When interstitial C in diamond cubic Si (Fd-3m) (charge -1, spin 1/2, about Cs symmetry, nucleus: C with 3 Si at 1.76 to 1.81 Å, part of the defect, 1.76 Å from the atom with the most spin) is calculated with PBEsol on HSE06 geometries, the site spin magnetisation (Voronoi-cell integration) is 0.010 electrons.
When the Si vacancy (V_Si) in beta-CSi (3C polytype, charge +1, spin 1/2, about C2v symmetry, nucleus: Si with 4 C at 1.86 to 1.90 Å, 3.72 Å from the atom with the most spin, mean of 4 alike) is calculated with PBEsol on HSE06 geometries (remark: a lower, rearranged state exists; the state is in doubt; may be spin-contaminated), the site spin magnetisation (Voronoi-cell integration) is -0.002 electrons.
We ran DD-PBE0 on HSE06 geometries on a P substitutional on Ga (P_Ga) in zinc-blende AsGa (F-43m, No. 216) (charge +1, spin 1/2, about C3v symmetry, nucleus: P with 4 As at 2.42 to 2.46 Å, part of the defect, 2.46 Å from the atom with the most spin) and found that its site spin magnetisation (Voronoi-cell integration) is 0.099 electrons.
When Cu on C's site in C (Fd-3m) (charge +1, spin 1, about C3v symmetry, nucleus: C with 4 C at 1.53 to 1.55 Å, 3.86 Å from the atom with the most spin, mean of 3 alike) is calculated with r²SCAN on HSE06 geometries, the site spin magnetisation (Voronoi-cell integration) is 0.028 electrons.
When a H interstitial neighboring the O self-interstitial (H_i–O_i) in polar orthorhombic HfO2 (Pca21, No. 29) (charge 0, spin 1/2, about C1 symmetry, nucleus: Hf with 7 O at 2.09 to 2.21 Å, 3.6 Å from the atom with the most spin) is calculated with HSE (remark: this charge is never the stable one; the electron may be partly the host's own), the site spin magnetisation (Voronoi-cell integration) is 0.002 electrons and the d contribution to the site's PAW-sphere spin magnetisation is 0.002 electrons.
When Sn on Si's site in beta-Si3N4 (P63/m) (charge -1, spin 1/2, about Cs symmetry, nucleus: Sn with 4 N at 2.03 to 2.11 Å, part of the defect and with the most spin) is calculated with PBEsol on HSE06 geometries (remark: this charge is never the stable one), the site spin magnetisation (Voronoi-cell integration) is 0.368 electrons.
We ran r²SCAN on HSE06 geometries on a Ti substitutional on Si (Ti_Si) in N2OSi2 (Cmc21, No. 36) (charge -2, spin 1, about C1 symmetry, nucleus: Si with 1 O at 1.64 Å and 3 N at 1.65 to 1.75 Å, 3.07 Å from the atom with the most spin) (remark: this charge is never the stable one; the ground state is unsure) and found that its site spin magnetisation (Voronoi-cell integration) is 0.013 electrons.
When a Fe substitutional on In (Fe_In) in bixbyite In2O3 (charge +2, spin 3/2, on the In site with 6 O at a mean 2.18 Å, about S6 symmetry, nucleus: Fe with 6 O at 1.91 Å, part of the defect and with the most spin) is calculated with r²SCAN on HSE06 geometries, the site spin magnetisation (Voronoi-cell integration) is 2.796 electrons.
When a Fe substitutional on Si (Fe_Si) in alpha-quartz O2Si (P3221, No. 154) (charge +1, spin 3/2, about C2 symmetry, nucleus: Si with 4 O at 1.59 to 1.66 Å, 3.21 Å from the atom with the most spin, mean of 2 alike) is calculated with DD-PBE0 on HSE06 geometries, the site spin magnetisation (Voronoi-cell integration) is 0.013 electrons.
We ran r²SCAN on HSE06 geometries on the Ge vacancy neighboring the Si vacancy (V_Ge–V_Si) in zinc-blende Si0.5Ge0.5 (F-43m, No. 216) (an ordered alloy, charge -2, spin 1, about Cs symmetry, nucleus: Si with 3 Ge at 2.41 to 2.51 Å, 4.33 Å from the atom with the most spin, mean of 2 alike) and found that its site spin magnetisation (Voronoi-cell integration) is 0.039 electrons.
We ran PBEsol on HSE06 geometries on a Ge substitutional on Hf (Ge_Hf) in ordered Hf0.5Zr0.5O2 (Pc, No. 7) (polar orthorhombic phase, Hf and Zr in alternate (001) planes, charge +1, spin 1/2, about C1 symmetry, nucleus: Hf with 7 O at 2.09 to 2.25 Å, 3.7 Å from the atom with the most spin) and found that its site spin magnetisation (Voronoi-cell integration) is -0.002 electrons.
When the vacancy neighboring a F interstitial (V_Ge–F_i) in Ge-I (at the measured lattice, charge -2, spin 1/2, about C1 symmetry, nucleus: Ge with 4 Ge at 2.45 to 2.46 Å, 2.46 Å from the atom with the most spin) is calculated with r²SCAN on HSE06 geometries (remark: probably depends on the cell's size; sensitive to the k-mesh), the site spin magnetisation (Voronoi-cell integration) is 0.040 electrons.
We ran r²SCAN on HSE06 geometries on the N vacancy (V_N) in α-GaN (charge 0, spin 1/2, about Cs symmetry, nucleus: N with 4 Ga at 1.94 to 1.95 Å, 3.82 Å from the atom with the most spin, mean of 2 alike) and found that its site spin magnetisation (Voronoi-cell integration) is 0.040 electrons.